1. In5PAs4 [I-4]: MACE-MPA-0 (machine-learned potential) lowest optical phonon at the zone centre (negative if imaginary) 62.42 cm⁻¹